DFT results

With B2GP-PLYP-D3(BJ)//ωB97X-D3(BJ), we obtain for the gas-phase dissociation SiMe(SiH3) → Si(SiH3) + CH3 (remark: not checked against measurements) a bond dissociation energy D_0 of 2.97 eV.

Calculations on the gas-phase dissociation GaMe2(NCO) → GaMe(NCO) + CH3 with r2SCAN-D4//ωB97X-D3(BJ) (remark: not checked against measurements) yield a bond dissociation energy D_0 of 2.95 eV.

Calculations on the gas-phase dissociation SiMe3F → SiMe3 + F with r2SCAN-D4//ωB97X-D3(BJ) (remark: not checked against measurements) yield a bond dissociation energy D_0 of 6.72 eV.

With r2SCAN-D4//ωB97X-D3(BJ), we obtain for the gas-phase dissociation AlMe3(PH3) → AlMe3 + PH3 (remark: not checked against measurements) a bond dissociation energy D_0 of 0.45 eV.

Calculations on the reaction SnHCl2(g) → SnCl2(g) + H(g) with B2GP-PLYP-D3(BJ)//ωB97X-D3(BJ) (remark: not checked against measurements) yield a bond dissociation energy D_0 of 0.89 eV.

With PBE0-D3(BJ)//ωB97X-D3(BJ), we obtain for the gas-phase dissociation n-C6H14 → nPr + nPr (parent molecule: hexane) (remark: not checked against measurements) a bond dissociation energy D_0 of 3.59 eV.

Calculations on the gas-phase dissociation InCl2(NMe2) → InCl(NMe2) + Cl with r2SCAN-D4//ωB97X-D3(BJ) (remark: not checked against measurements) yield a bond dissociation energy D_0 of 3.59 eV.

Calculations on the reaction MoSF4(g) → MoF4(g) + S(g) with CCSD(T)//ωB97X-D3(BJ) (remark: not checked against measurements; some of this molecule's thresholds have a large triples correction) yield a bond dissociation energy D_0 of 3.87 eV.

With CCSD(T)//ωB97X-D3(BJ), we obtain for the gas-phase dissociation SiF3(NEtMe) → SiF2(NEtMe) + F (remark: not checked against measurements) a bond dissociation energy D_0 of 7.05 eV.

Calculations on the reaction SnCl2Br(g) → SnClBr(g) + Cl(g) with CCSD(T)//ωB97X-D3(BJ) (remark: not checked against measurements) yield a bond dissociation energy D_0 of 1.82 eV.

Calculations on the gas-phase dissociation Sn(vinyl) → Sn + C2H3 with B2GP-PLYP-D3(BJ)//ωB97X-D3(BJ) (remark: not checked against measurements; an atom's spin-orbit lowering may be too small) yield a bond dissociation energy D_0 of 2.69 eV.

With r2SCAN-D4//ωB97X-D3(BJ), we obtain for the gas-phase dissociation n-C3F7OCF=CF2 → n-C3F7 + CF2CFO (parent molecule: perfluoro(propyl vinyl ether)) (remark: not checked against measurements) a bond dissociation energy D_0 of 1.74 eV.

With ωB97M-V//ωB97X-D3(BJ), we obtain for the gas-phase dissociation Si(NH2)(NMe2)3 → Si(NMe2)3 + NH2 (remark: not checked against measurements) a bond dissociation energy D_0 of 4.83 eV.

Calculations on the gas-phase dissociation WO2Me → W(O)Me + O with r2SCAN-D4//ωB97X-D3(BJ) (remark: not checked against measurements) yield a bond dissociation energy D_0 of 7.67 eV.

With r2SCAN-D4//ωB97X-D3(BJ), we obtain for the gas-phase dissociation Hf(CH2Ph)Cl3 → Hf(CH2Ph)Cl2 + Cl (remark: not checked against measurements) a bond dissociation energy D_0 of 5.03 eV.

Calculations on the reaction IrOI2(g) → IrI2(g) + O(g) with CCSD(T)//ωB97X-D3(BJ) (remark: not checked against measurements; some of this molecule's thresholds have a large triples correction) yield a bond dissociation energy D_0 of 4.45 eV.